Simulation summary

thermal ALD of Rh on Rh(111) from Rh(acac)3, then NH3, then H2, doses: 10 Pa for 2 s then 100 Pa for 10 s then 100 Pa for 10 s, with 5 s purges, acac: acetylacetonate by a mean-field microkinetic model on optB88-vdW//rev-vdW-DF2 (worse than guessing on published processes) (remark: this model missed its lab check; the model has no sink for the precursor's carbon, so any that stays limits growth; no sign that the precursor is stable) => ALD window upper limit (scan range 50–400 °C) 400 °C
Ir deposited on Ir(211) by thermal ALD with alternating Ir(MeCp)(CHD) and HCOOH pulses, doses: 10 Pa for 2 s then 100 Pa for 10 s, with 5 s purges, chd: 1,3-cyclohexadiene by a mean-field microkinetic model on RPBE//rev-vdW-DF2 (worse than guessing on published processes) (remark: this model missed its lab check; every site acts as a step edge in the model; the precursor already loosens a ligand as it lands; the model has no sink for the precursor's carbon, so any that stays limits growth; no sign that the precursor is stable; near this end, the cycles swing, perhaps falsely, and their mean is taken) => ALD window upper limit (scan range 50–400 °C) 400 °C
Ru(C6H6)(CHD)/O2/CH3OH thermal ALD process for Ru on Ru(0001), doses: 10 Pa for 2 s then 100 Pa for 10 s then 100 Pa for 10 s, with 5 s purges, chd: 1,3-cyclohexadiene by a mean-field microkinetic model on r²SCAN+rVV10//rev-vdW-DF2 (worse than guessing on published processes) (remark: this model missed its lab check; the model has no sink for the precursor's carbon, so any that stays limits growth; no sign that the precursor is stable; near this end, growth that counts as self-limited may still rise with the dose) => ALD window upper limit (scan range 50–400 °C) 400 °C
Mo thermal ALD on Mo(110) with Mo(acac)3 as precursor, O3 as first co-reactant and H2 as second co-reactant, doses: 10 Pa for 2 s then 100 Pa for 10 s then 100 Pa for 10 s, with 5 s purges, acac: acetylacetonate by a mean-field microkinetic model on RPBE//rev-vdW-DF2 (worse than guessing on published processes) (remark: this model missed its lab check; the precursor already loosens a ligand as it lands; the model has no sink for the precursor's carbon, so any that stays limits growth; no sign that the precursor is stable; saturation is unsure, as dense layers rebuild the surface) => ALD window upper limit (scan range 50–400 °C) 400 °C